Calculated properties

With DFT (PBEsol), we obtain for NaPd3P6 (C2/c) an incompressibility of 109 GPa.

With r2SCAN meta-GGA, we obtain for rhombohedral LiFe7Co16Sn7P (R3m, #160) an incompressibility of 176 GPa.

Calculations on monoclinic NiPt6Zn2 (C2/m, #12) with r2SCAN meta-GGA yield an incompressibility of 223 GPa.

Calculations on cubic Ti5Ru8Ge3 (Pm-3m, #221) with r2SCAN meta-GGA yield an incompressibility of 243 GPa.

With DFT (PBEsol), we obtain for orthorhombic NaRhIrP (Cmcm, #63) an incompressibility of 133 GPa.

With r2SCAN+rVV10, we obtain for trigonal Ca2SnTe3 (P-3m1, #164) an incompressibility of 43 GPa.

With r2SCAN meta-GGA, we obtain for triclinic Ga(OH)2Cl (P1, #1) an incompressibility of 54 GPa.

With r2SCAN meta-GGA, we obtain for triclinic Ca15Ti15Tc2O48 (P1, #1) an incompressibility of 178 GPa.

Calculations on orthorhombic CsHf8GaSi5Te2 (Amm2, #38) with r2SCAN+rVV10 yield an incompressibility of 95 GPa.

Calculations on orthorhombic KTlSO4 (Pnma, #62) with DFT (PBEsol) yield an incompressibility of 32 GPa.

Calculations on cubic IrPtZn2 (Fm-3m, #225) with r2SCAN meta-GGA yield an incompressibility of 218 GPa.

Calculations on Ti12Mo4N15 (Fmm2) with r2SCAN meta-GGA yield an incompressibility of 306 GPa.

Calculations on monoclinic V2W2O11 (C2/m, #12) with r2SCAN+U+rVV10 yield an incompressibility of 134 GPa.

With r2SCAN+rVV10, we obtain for trigonal InGa3Se5 (P3m1, #156) an incompressibility of 34 GPa.

Calculations on MgZn3O4 (Cmcm) with r2SCAN meta-GGA yield an incompressibility of 132 GPa.

Calculations on rhombohedral GeNb3S6 (R-3c, #167) with r2SCAN+rVV10 yield an incompressibility of 70 GPa.

With r2SCAN meta-GGA, we obtain for monoclinic tristrontium magnesium disilicate (C2/c, #15) an incompressibility of 110 GPa.

Calculations on cubic Dy4InGa3O12 (Ia-3, #206) with r2SCAN meta-GGA yield an incompressibility of 162 GPa.

Calculations on orthorhombic Cs8(NO2)(N3)7 (Pmm2, #25) with r2SCAN meta-GGA yield an incompressibility of 18 GPa.

Calculations on orthorhombic germanium monosulfide (Pmmn, #59) with r2SCAN+rVV10 yield an incompressibility of 23 GPa. Experiment gives GeS (alpha-SnS type, Pnma) a bulk modulus of 40.7 GPa.

With r2SCAN meta-GGA, we obtain for Yb2AlTaO6 (P21/c) an incompressibility of 202 GPa.

With r2SCAN meta-GGA, we obtain for trigonal Ba3PdNb2O9 (P-3m1, #164) an incompressibility of 147 GPa.

Calculations on tetragonal Co2CuTe (P4mm, #99) with r2SCAN meta-GGA yield an incompressibility of 32 GPa.

Calculations on tetragonal Sr3Rh2 (P4/mbm, #127) with r2SCAN meta-GGA yield an incompressibility of 36 GPa.

Calculations on orthorhombic Gd2Bi4O9 (Ibam, #72) with r2SCAN meta-GGA yield an incompressibility of 44 GPa.

Calculations on tetragonal Ba2NdAg2 (P4/mbm, #127) with DFT (PBEsol) yield an incompressibility of 31 GPa.

Calculations on triclinic Na2Ni2Mo3O12 (P-1, #2) with r2SCAN+U yield an incompressibility of 53 GPa.

Calculations on orthorhombic Ca2NiSi3 (Pmmn, #59) with DFT (PBEsol) yield an incompressibility of 78 GPa.

Calculations on hexagonal barium oxide (P-6m2, #187) with r2SCAN meta-GGA yield an incompressibility of 74 GPa. In experiments on BaO (NaCl type, Fm-3m), the bulk modulus is 69 GPa.

Calculations on zinc blende cadmium sulfide (F-43m, #216) with r2SCAN meta-GGA yield an incompressibility of 60 GPa. Experimentally, CdS (wurtzite, P63mc) has a bulk modulus of 62.7 GPa.

Calculations on tetragonal Ni3Cu2Pb (P4/nmm, #129) with r2SCAN meta-GGA yield an incompressibility of 89 GPa.

With r2SCAN meta-GGA, we obtain for Cs3YAs2 (Ibam) an incompressibility of 15 GPa.